Compound & Space group & System & Functional & Volume [Å³ per atom] \\
\hline
RuTiAs2O8 & Amm2, no. 38 & - & PBEsol & 12.3 \\
Sr2RhZnN & P4/mmm & - & WC & 21.0 \\
Hf3RuRh2 & P4/mmm & at 8 GPa & r2SCAN & 16.4 \\
AlLiRb2H6 & Fm-3m, no. 225 & - & SevenNet-l3i5 (machine-learned potential) & 13.3 \\